First-principles data

| Crystal | Case | Method | Remark | Result |
|---|---|---|---|---|
| monoclinic HfO2, space group P21/c, with Ce substituted on 6.25% of the cation sublattice | film constrained in plane to the (111) net of the polar phase, biaxially strained by -1%, own lowest-energy orientation, alloy modeled by one Hf30Ce2O64 SQS | r2SCAN | not checked against measurements; the monoclinic phase is strongly distorted | theoretical energy gap (counting any defect levels) 2.52 eV |
| Gd-doped polar orthorhombic ZrO2 (Pca2₁) with Gd on 6.25% of cation sites and charge-compensating vacancies on 1.56% of O sites | (001) film with εxx = εyy = -1% in the film plane, one Zr30Gd2O63 SQS supercell, homogeneous reversal via space group Pbcm, O atoms traversing the cation planes | HSE06 on r2SCAN+rVV10 geometries | 4f levels left out | theoretical energy gap (at the transition state) 4.64 eV |
| AlN, layered hexagonal structure, planar layers (constrained) | wz (0001) in-plane lattice, ε∥ = +1% | r2SCAN+rVV10 | the same calculation in HSE06 missed its lab check | theoretical energy gap 4.27 eV |
| wurtzite-structure ZnO with 33.3% of its cation sites occupied by Be | fully relaxed Zn32Be16O48 supercell, one special quasi-random structure | LDA | the same calculation in HSE06 missed its lab check | theoretical energy gap (counting any defect levels) 1.95 eV |
| O-deficient, Y-doped monoclinic ZrO2 (P21/c), 6.25% of cation sites holding Y and 1.56% of O sites empty for charge neutrality | film constrained in plane to the (111) net of the polar phase, biaxially strained by +1%, own lowest-energy orientation, alloy modeled by one Zr30Y2O63 SQS | HSE06 on r2SCAN+rVV10 geometries | not checked against measurements | theoretical energy gap (counting any defect levels) 5.05 eV |
| antipolar orthorhombic Pbca ZrO2 with a carbon cation fraction of 6.25% | fully relaxed Zr30C2O64 supercell, one special quasi-random structure | HSE06 on r2SCAN+rVV10 geometries | not checked against measurements | theoretical energy gap (counting any defect levels) 5.19 eV |
| t-HfO2:La (P42/nmc) with 6.25% La on the cation sublattice and 1.56% charge-compensating V_O on the O sublattice | film constrained in plane to the (001) net of the polar phase, biaxially strained by -1%, own lowest-energy orientation, alloy modeled by one Hf30La2O63 SQS | HSE06 on r2SCAN+rVV10 geometries | not checked against measurements; the tetragonal cell is distorted, and is tetragonal only on average | theoretical energy gap (counting any defect levels) 5.81 eV |
| wurtzite-structure BeO with 25% of its cation sites occupied by Mg | fully relaxed Be36Mg12O48 supercell, one special quasi-random structure | PBEsol | the same calculation in HSE06 missed its lab check | theoretical energy gap (counting any defect levels) 5.58 eV |
| Ge-substituted Hf0.5Zr0.5O2 with the tetragonal P42/nmc structure and an Ge cation fraction of 6.25% | film constrained in plane to the (111) net of the polar phase, biaxially strained by -1%, own lowest-energy orientation, alloy modeled by one Hf15Zr15Ge2O64 SQS | LDA | not checked against measurements; the tetragonal cell is distorted, and is tetragonal only on average | theoretical energy gap (counting any defect levels) 4.22 eV |
| wurtzite-structure ZnO with 33.3% of its cation sites occupied by Mg | fully relaxed Zn32Mg16O48 supercell, one special quasi-random structure | HSE06 | this method missed its lab check | theoretical energy gap (counting any defect levels) 3.29 eV |
| rutile-structured TiO2 | epitaxial (001) film with 25% of the strain needed to match WO2, I-4 symmetry | PBEsol | not checked against measurements | theoretical energy gap 1.95 eV |
| cation-codoped polar orthorhombic ZrO2 containing Lu (12.5% of cation sites) and Ta (12.5% of cation sites) | no applied stress, Zr24Lu4Ta4O64 quasirandom supercell (one configuration), homogeneous reversal via polar-spacer layer interchange | HSE06 on r2SCAN+rVV10 geometries | another path to the same state is lower | theoretical energy gap (at the transition state) 5.73 eV |